First-principles data

compound & space group & case & theory & remark & result \\
\hline
Ag₂Ba₂Te₃ & No. 166 & - & SCAN & - & ΔEf -1.18 eV/atom \\
orthorhombic ZnGeN2 & Pna21 & - & r2SCAN & - & energy separation to the next conduction band at the CBM 2.53 eV; minimum energy spacing between the highest and second-highest valence bands near the band edge 0.00 eV; lowest hole effective mass in any crystal direction 0.77 m₀; effective hole mass mh* along the direction of largest mass 2.41 m₀; absolute VBM offset between spin channels 0.00 eV; energy separation to the next band at the valence band maximum 0.06 eV \\
Co₅Si & No. 59 & - & r2SCAN & - & D_calc 8.25 g/cm³; E_compound − E_competing phases 72 meV per atom; cohesive energy 4.80 eV/atom; Fermi-level density of states 0.67 per eV per atom \\
Zr₅Sb₃O & No. 193 & - & r2SCAN & - & volume 19.6 Å3/atom \\
MoBe₁₅S₁₆ & No. 121 & - & r2SCAN & the magnetic order is undecided & maximum local magnetic moment 2.21 Bohr magnetons; Js 0.10 T; energetic preference for ferromagnetism over the lowest-lying alternative ordering -2 meV per magnetic atom \\
CoFeB₂ & No. 26 & - & r2SCAN & - & G-modulus 155 GPa; Young's modulus of elasticity 392 GPa \\
Lu17Al6OsO36 & P1 & - & r2SCAN & - & G-modulus 77 GPa; Young's modulus of elasticity 202 GPa \\
MgBa₄Si₂N₆ & No. 70 & (011) facet & r²SCAN+rVV10 & - & ionization potential (IP) 1.94 eV \\